First-principles data

With r2SCAN, we obtain for BaTi4O9 (space group Pmmn) a magnetic moment of 0.0 Bohr magnetons per atom.

With HSE06, we obtain for CsBSe2 (space group R-3c, rhombohedral) a magnetic moment of 0.0 Bohr magnetons per atom.